{"formula": "orthorhombic CuGaSe2", "sg": "Pmn21, no. 31", "case": "+2% biaxial strain in the (100) plane", "xc": "r2SCAN meta-GGA", "DOS near E_F (about ±0.2 eV) [states/eV per atom]": 0.028}
{"formula": "spinel Y2CdS4", "sg": "Fd-3m, no. 227", "case": "+0.5% biaxial strain in the (001) plane", "xc": "r2SCAN+D3(BJ)", "average ε_∞": 5.513, "long-wavelength index of refraction (isotropic average)": 2.348}
{"formula": "monoclinic ordered In0.5Ga0.25Al0.25Sb", "sg": "Cm, no. 8", "xc": "PET-OMat-S (machine-learned potential)", "remark": "without LO-TO splitting", "top zone-centre optical mode [cm-1]": 291}
{"formula": "hexagonal NbWS4", "sg": "P-6m2, no. 187", "xc": "PBE+D3(BJ)", "remark": "without LO-TO splitting", "top zone-centre optical mode [cm-1]": 419}
{"formula": "tetragonal LaSiGeNbO8", "sg": "I-4m2, no. 119", "xc": "DFT-LDA", "volume per atom [A^3/atom]": 12}
{"formula": "GeSb2SeTe3", "case": "sheet, -1% uniaxial strain along a shortest lattice vector", "xc": "HSE06 hybrid DFT", "remark": "doubtful", "electron affinity [eV]": 4.6}
{"formula": "SnSiO4", "sg": "Pmn21", "xc": "DFT (PBEsol)", "electron band mass [m_0]": 0.29}
{"formula": "tetragonal TaNb4VN6", "sg": "P4/mmm, no. 123", "case": "at 2.5 GPa", "xc": "MACE-MPA-0 (machine-learned potential)", "volume per atom [A^3/atom]": 11}